Computed values

Crystal	Symmetry	System	Theory	Remark	Result
Ba6PtNi	P-31c	Co substituting for Pt, 1 in 4	HSE06 hybrid DFT	-	density of states within about 0.4 eV of the Fermi energy 0.698 states/eV per atom
ordered InSe0.5S0.5	P63mc	atomically thin sheet, 2L	r²SCAN+D3(BJ)	-	cleavage energy 0.27 J/m^2
NbW4Mo	Amm2	-	HSE06 hybrid DFT	-	density of states within about 0.2 eV of the Fermi energy 0.334 states/eV per atom
HgCdSeTe	Cm	-	PET-OMAD-S (machine-learned potential)	-	bulk elastic modulus 45 GPa
NbZrHf2S8	Pm	atomically thin sheet, 2L	rev-vdW-DF2	-	density of states within about 0.2 eV of the Fermi energy 0.348 states/eV per atom
Bi2RuCaO8	P2/m	-	HSE12+SOC	-	density of states within about 0.4 eV of the Fermi energy 0.108 states/eV per atom
U2SbN2	P-3m1	Se atom occupying a Sb lattice site (SeSb), 1 in every 6 substituted	DFT-LDA	doubtful: it includes the strain energy of another functional's geometry	substitution energy E_sub -1.61 eV
Ag5AuY6	P2/m	Ca atom occupying an Y lattice site (CaY) (14-fold site), 1 in every 12 substituted	r²SCAN+SOC	-	density of states within about 0.4 eV of the Fermi energy 0.644 states/eV per atom
Al5Ge	Cmmm	neutral B interstitial defect (B_i), supercell of 36 atoms, under germanium-rich conditions	PET-OMAD-S (machine-learned potential)	-	E_form 0.92 eV
PdTiGe	P-62m	-	PET-MAD-S 1.6 (machine-learned potential)	-	ΔEf -0.71 eV per atom
AlZnMg6	P-6m2	Sn atom occupying an Al lattice site (SnAl), 1 in every 6 substituted	DFT-LDA	doubtful: it includes the strain energy of another functional's geometry	substitution energy E_sub -0.35 eV
Zr2TiPt4Si4	Immm	-	DFT-LDA	doubtful: it includes the strain energy of another functional's geometry	ΔEf -0.98 eV per atom